Calculated properties

Gd-Ir-Cu compound Gd2Ir2Cu in Immm by r2SCAN => abs(C_Q) for Ir 677 MHz, frequency of the uppermost Ir NQR line 377 MHz
SnTeI6 in C2/m by r2SCAN+rVV10 => VLT (10 nm film) 44 %